At the PBEsol+DMFT level, karelianite (vanadium sesquioxide) shows a largest local d moment surviving at long times in the paramagnet of 1.628 μB, a largest equal-time local magnetic moment of any d shell of 2.060 μB and a QP mass enhancement of 4.874.